Calculated properties

Q: What does PBEsol give for hP6-WB2?
A: The density of states within about 0.2 eV of the Fermi energy is 0.122 states/eV per atom.

Q: What does PBE+U give for SrTlCr2F11 (I4/m)?
A: The magnetic moment is 0.4 Bohr magnetons per atom.

Task: estimate the PBEsol result for a free-standing 2D crystal of ReSSe (remark: doubtful).
Answer: workfunction 4.2 eV

Q: What does PBE give for hexagonal Pr2O3 ((10-10) biaxial strain, ε = -1%)?
A: The density of states within about 0.2 eV of the Fermi energy is 1.811 states/eV per atom, the degree of spin polarisation around EF is 100 %, the largest local magnetic moment (spin contribution) is 1.874 Bohr magnetons, the strain energy is 1.294 meV atom⁻¹ and the mean in-plane stress σ∥ (positive = tensile) is -1.358 GPa.

Q: What does PBEsol give for AlGaSb2 (P3m1) ((11-20) biaxial strain, ε = +1%)?
A: The lowest optical phonon frequency at Γ (imaginary shown as negative) is 41.90 cm⁻¹.

Q: What does MACE-MPA-0 (machine-learned potential) give for Pb2SrBaO6 (Imm2)?
A: The lowest optical phonon frequency at Γ (imaginary shown as negative) is -49.96 cm⁻¹.

Task: estimate the GW (G0W0@PBE) result for Mo2SeTe3 (P3m1) (+2% uniaxial strain along [0001], other dimensions held).
Answer: computed VBM–CBM gap 1.0 eV

Q: What does PET-OMat-S (machine-learned potential) give for Ag2KBN2 (I4/mmm)?
A: The ΔHf is 0.0 eV per atom.

Q: What does r²SCAN give for Ti2ZrN3 (P-3m1)?
A: The density of states within about 0.2 eV of the Fermi energy is 0.362 states/eV per atom.

Task: estimate the PBE+U result for Ag2FeF5 (I41/amd).
Answer: a-axis length 6.767 Å and unit cell dimension c 13.30 Å

Q: What does r²SCAN+D3(BJ) give for TiZrHf2S2Se6 (Cm) ((100) biaxial strain, ε = -1.5%)?
A: The strain energy is 5.601 meV atom⁻¹ and the mean in-plane stress σ∥ (positive = tensile) is -2.360 GPa.

Q: What does r²SCAN give for AuCaGe (P-62m) (remark: doubtful)?
A: The density of states within about 0.2 eV of the Fermi energy is 0.452 states/eV per atom.

Q: What does r²SCAN+rVV10 give for B2S3 (R-3c)?
A: The computed Eg^dir is 1.532 eV.

Q: What does PBEsol give for cubic perovskite PbGeO3 (+1% uniaxial strain parallel to [001])?
A: The crystal density is 9.569 g/cm^3, the avg. NN distance rNN is 2.078 Å, the shortest bond length from Ge to its first coordination sphere is 1.915 Å, the maximum distance from Ge to its first-shell neighbors is 1.939 Å and the mean transverse normal strain is -0.300 %.
In experiments on unstrained PbGeO3 (phase not stated), the density is 6.54 g/cm³ (single crystal).

Q: What does PBE give for Sn2NiAu (P-31m)?
A: The computed VBM–CBM gap is 0.0 eV.

Q: What does GFN1-xTB (tight binding) give for Ge3PbC4 (P3m1) (remark: doubtful: it relaxed to a cell whose proportions differ from the given one's by over 8%)?
A: The density of states within about 0.2 eV of the Fermi energy is 0.512 states/eV per atom.

Task: estimate the PBE result for MoC (P3m1) ((0001) biaxial strain, ε = +3%) (remark: doubtful: the average over energy may be far from the value at the Fermi level itself, and can even change the other way).
Answer: density of states within about 0.4 eV of the Fermi energy 0.445 states/eV per atom

Q: What does PBE give for Cs3SbAsCl9 (P3m1)?
A: The electron effective mass is 0.72 mₑ.

Task: estimate the GLLB-SC result for AlB2P3 (P3m1) (+0.5% uniaxial strain parallel to [0001]).
Answer: electron effective mass 0.39 mₑ

Task: estimate the PBE+D3(BJ) result for TaNbS4 (R3m) (under 1.5 GPa pressure).
Answer: a-axis length 3.284 Å, unit cell dimension c 34.85 Å, crystal density 6.152 g/cm^3, avg. NN distance rNN 2.459 Å and ⟨dNN⟩ (Ta site, 6-fold coordination) 2.461 Å

Q: What does PBE give for Ge3Si (P3m1)?
A: The a-axis length is 4.008 Å, the unit cell dimension c is 13.17 Å, the crystal density is 4.459 g/cm^3 and the avg. NN distance rNN is 2.450 Å.

Q: What does rigid-ion Morse (force field) give for ZrSi2O6 (C222) ((001) biaxial strain, ε = -2.4%)?
A: The mean atomic volume is 17 Å³ per atom.

Q: What does PBEsol give for Al6CoRhRu4 (P4mm) (+2.25% biaxial strain in (001), no Poisson relaxation) (remark: doubtful)?
A: The density of states within about 0.4 eV of the Fermi energy is 0.588 states/eV per atom.

Task: estimate the r²SCAN+D3(BJ)-ATM result for AuLiO (I4/mmm).
Answer: ΔHf -1.1 eV per atom

Task: estimate the PBE result for ZrHfGeSiO8 (I-4).
Answer: ΔHf -2.8 eV per atom

Task: estimate the PBE result for orthorhombic tridymite (SiO2) (C222_1) ((001) biaxial strain, ε = -1.2%).
Answer: maximum distance from Si to its first-shell neighbors 1.626 Å and (001) out-of-plane strain 0.084 %

Q: What does PBE+U give for VTlCs2F6 (R-3m)?
A: The a-axis length is 6.640 Å and the unit cell dimension c is 16.38 Å.

Q: What does PET-OMat-S (machine-learned potential) give for Co8NbAl2Ag (P3m1)?
A: The single-crystal elastic constant C44 is 47.42 GPa.

Q: What does PBE+U give for Mn3VO6 (Cmmm)?
A: The a-axis length is 6.959 Å, the b is 9.985 Å and the unit cell dimension c is 3.198 Å.

Q: What does MACE-MPA-0 (machine-learned potential) give for Ge3Si5C4 (Pm) ((100) biaxial strain, ε = +1.2%) (remark: doubtful: it relaxed to a cell whose proportions differ from the given one's by over 8%)?
A: The strain energy is 1.384 meV atom⁻¹ and the mean in-plane stress σ∥ (positive = tensile) is 1.367 GPa.

Task: estimate the PBE result for MoVS2Se2 (P-6m2) (lattice fixed to that of TaMoS2Se2).
Answer: density of states within about 0.2 eV of the Fermi energy 0.145 states/eV per atom, degree of spin polarisation around EF -25.02 % and largest local magnetic moment (spin contribution) 1.145 Bohr magnetons

Task: estimate the PET-MAD-S 1.6 (machine-learned potential) result for GeTiO3 (P4mm).
Answer: mean atomic volume 13 Å³ per atom